Ba4Au2S4BrCl (space group P2/m) by LDA (remark: doubtful: it includes the strain energy of another functional's geometry) -> excess enthalpy over a mechanical mixture of R-3m Ba2AuS2Br and R-3m Ba2AuS2Cl -30.87 meV/atom